Simulation summary

Li5MgIn2 (R-3m) was studied in GGA-PBEsol, where its phonon-limited resistivity at 300 K equals 11.0 μΩ cm. La5Ni2Al3 (Cmcm) was studied in r²SCAN, where its phonon-limited resistivity at 300 K equals 228.9 μΩ cm. Within r²SCAN, WMo4 (C2/m) is found to have a phonon-limited resistivity at 300 K of 5.8 μΩ cm. Within r²SCAN, Hf2O (Pnnm) is found to have a phonon-limited resistivity at 300 K of 26.1 μΩ cm. Within GGA-PBEsol, HoPtSi (Pnma) is found to have a phonon-limited resistivity at 300 K of 34.5 μΩ cm. GaZr3N2 (P63/mmc) was studied in GGA-PBEsol, where its phonon-limited resistivity at 300 K equals 69.0 μΩ cm. MoPt2-type WPt2 was studied in r²SCAN, where its phonon-limited resistivity at 300 K equals 16.1 μΩ cm. MgAg2Hg (I-4m2) was studied in r²SCAN, where its phonon-limited resistivity at 300 K equals 5.6 μΩ cm. Th5Pd2 (C2/c) was studied in r²SCAN, where its phonon-limited resistivity at 300 K equals 156.9 μΩ cm. Ca3Cu6Ga5 (Immm) was studied in r²SCAN, where its phonon-limited resistivity at 300 K equals 28.6 μΩ cm. Within r²SCAN, Pr2Pt3Si5 (Ibam) is found to have a phonon-limited resistivity at 300 K of 36.1 μΩ cm. Sc2NS (P63/mmc) was studied in GGA-PBEsol, where its phonon-limited resistivity at 300 K equals 21.0 μΩ cm.